Computed values

Ni7Ga in I4/mmm by GGA-PBEsol => aggregate shear-wave velocity VS 3.202 km s⁻¹, elastic Debye temperature θD 484.4 K
Rh2Mg2Sn in P-3m1 by LDA (VWN) => near-Fermi-level density of states (DOS, window half-width ≈ 0.2 eV) 0.454 states/eV per atom
ZrSnSSe3 in Cm, -0.8% biaxial strain in the (100) plane by r2SCAN+D3(BJ)-ATM => computed bandgap energy 0.0 eV
Hf5Pd in Cmmm, +1% uniaxial strain along [100] by r²SCAN => computed bandgap energy 0.0 eV